DFT results

Compound, Case, Theory, Remark, Result
Si(100)-(2×1) surface with all dimers doubly occupied by Cl (one per dimer atom), "one impact of a neutral 5 eV Cl atom, incident along the surface normal, on a trajectory passing 1.91 Å from the Si atom 1.2 Å below the top and 0.14 Å from the Si atom 2.5 Å below the top, substrate at 0 K", r2SCAN+rVV10 on r2SCAN geometries, "not checked against measurements; one trajectory, not a mean", "lasting energy change (of the relaxed slab holding the Cl and whatever left it, at rest, over the untouched slab and the free projectile) -1.55 eV"
fluorinated monoclinic HfO2(-111) surface with 18.3 F atoms per nm², "one impact of a neutral 75 eV Ar atom, incident along the normal, aimed at a point 0.1 Å from the middle of the widest gap between the top atoms, on a line that passes 1.73 Å from F 1.0 Å above the top and 1.85 Å from F 0.3 Å above the top, slab at 0 K", r2SCAN, "not checked against measurements; an atom too slow to escape was removed all the same; one trajectory, not a mean", "lasting energy change (of the relaxed slab and whatever left it, at rest, over the untouched slab and the free projectile) 9.43 eV"
a-SiO2 (free OH areal density 1.4 nm⁻²), "one impact of a neutral 5 eV F atom, impacting along the normal, with in-plane distances of 0.34 Å from O (0.6 Å below the surface top) and 1.46 Å from Si (1.2 Å below the surface top), at 0 K", RPBE on r2SCAN geometries, "not checked against measurements; one trajectory, not a mean; a learned potential made the glass", "lasting energy change (of the relaxed slab holding the F and whatever left it, at rest, over the untouched slab and the free projectile) -2.18 eV"
β polymorph of Si3N4 with 6.0 NH2 and 6.0 NH per nm² on its (0001) facet, "one impact of a neutral 50 eV Ar atom, incident along the normal, aimed at a point 0.1 Å from the highest Si atom, on a line that passes 0.52 Å from H 0.9 Å above the top and 0.98 Å from N at the top, slab at 0 K", PBEsol on r2SCAN geometries, "not checked against measurements; a longer run might end differently; one trajectory, not a mean", "lasting energy change (of the relaxed slab and whatever left it, at rest, over the untouched slab and the free projectile) 5.14 eV"